DFT results

We ran LAK on r2SCAN geometries on an O atom (bonded to 2 In and 1 Ga; 3.89 Å from the defect) at interstitial H (charge +1; as a hydroxyl; nearest metals Zn at 2.4 Å, In at 2.6 Å, In at 2.7 Å, In at 2.8 Å and In at 2.8 Å) in amorphous InGaZnO4 (cooled at 3 K/ps) (remark: such values missed their lab check; a learned potential made the glass) and found that its C_Q (e²qQ/h) of ¹⁷O is 5.25 MHz.
When an O atom (bonded to 2 Ga and 2 Zn at 1.86 to 2.13 Å) in non-crystalline In–Ga–Zn oxide with [In]:[Ga]:[Zn] = 1:3:2 (undefected host, quenched structure no. 5) is calculated with r2SCAN with semicore states (remark: such values missed their lab check; a learned potential made the glass), the C_Q (e²qQ/h) of ¹⁷O is -2.45 MHz.
When an O atom (bonded to 3 In; 3.72 Å from the defect) at an O vacancy (charge +2; the missing O was bonded to 2 In and 1 Ga; nearest metals In at 2.3 Å, Ga at 2.4 Å, In at 2.4 Å, In at 2.7 Å and Ga at 3.5 Å) in non-crystalline In–Ga–Zn oxide with [In]:[Ga]:[Zn] = 2:1:1 is calculated with r2SCAN meta-GGA (remark: such values missed their lab check; a learned potential made the glass; includes a lasting rearrangement of the glass), the C_Q (e²qQ/h) of ¹⁷O is 3.76 MHz and the asymmetry η$_Q$ of the quadrupole coupling tensor is 0.52.
We ran r2SCAN meta-GGA on an O atom (bonded to 2 In and 2 Zn; 3.49 Å from the defect) at an O vacancy (charge 0; the missing O was bonded to 1 In, 2 Ga and 1 Zn; nearest metals In at 1.7 Å, Ga at 2.0 Å, Zn at 2.1 Å, Ga at 2.2 Å and In at 3.7 Å) in non-crystalline In–Ga–Zn oxide with [In]:[Ga]:[Zn] = 3:1:2 (remark: such values missed their lab check; a learned potential made the glass; it may ionize in a larger cell) and found that its C_Q (e²qQ/h) of ¹⁷O is -1.73 MHz and its asymmetry η$_Q$ of the quadrupole coupling tensor is 0.50.
When an O atom (bonded to 2 In, 1 Ga and 1 Zn; 2.94 Å from the defect) at an O vacancy holding one H (charge +1; as H on metal; the missing O was bonded to 1 Ga and 2 Zn; nearest metals Ga at 1.8 Å, Zn at 2.0 Å, Zn at 2.3 Å, Zn at 2.9 Å and Zn at 3.2 Å) in non-crystalline In–Ga–Zn oxide with [In]:[Ga]:[Zn] = 5:1:3 is calculated with r2SCAN meta-GGA (remark: such values missed their lab check; a learned potential made the glass), the C_Q (e²qQ/h) of ¹⁷O is 2.10 MHz and the asymmetry η$_Q$ of the quadrupole coupling tensor is 0.61.
When an O atom (bonded to 2 In and 2 Ga; 4.00 Å from the defect) at interstitial H (charge +1; as a hydroxyl; nearest metals Ga at 2.4 Å, Zn at 2.8 Å, In at 2.8 Å, In at 3.4 Å and In at 3.5 Å) in amorphous In-Ga-Zn oxide (In:Ga:Zn = 2:3:1) is calculated with HSE06 on r2SCAN geometries (remark: such values missed their lab check; a learned potential made the glass), the C_Q (e²qQ/h) of ¹⁷O is -3.00 MHz.
When an O atom (bonded to 1 In and 3 Zn; 3.63 Å from the defect) at an O vacancy (charge +2; the missing O was bonded to 1 In, 1 Ga and 1 Zn; nearest metals In at 2.3 Å, Zn at 2.5 Å, Ga at 2.7 Å, In at 3.4 Å and In at 3.5 Å) in non-crystalline In–Ga–Zn oxide with [In]:[Ga]:[Zn] = 1:1:4 is calculated with LAK on r2SCAN geometries (remark: such values missed their lab check; a learned potential made the glass), the C_Q (e²qQ/h) of ¹⁷O is 2.85 MHz.
When an O atom (neighbours Ga at 1.81 Å (which has 4 O), Zn at 1.91 Å (4 O), Zn at 1.93 Å (4 O); 2.6 Å from the defect) at interstitial H (charge -1; as H on metal; nearest metals Zn at 1.6 Å, Zn at 1.8 Å, Zn at 2.8 Å, Zn at 3.2 Å and Ga at 3.3 Å) in amorphous Ga-Zn oxide (Ga:Zn = 1:2) is calculated with HSE06 on r2SCAN geometries (remark: such values missed their lab check; a learned potential made the glass; usually not the lowest form at this charge; includes a lasting rearrangement of the glass), the C_Q (e²qQ/h) of ¹⁷O is 6.41 MHz and the asymmetry η$_Q$ of the quadrupole coupling tensor is 0.17.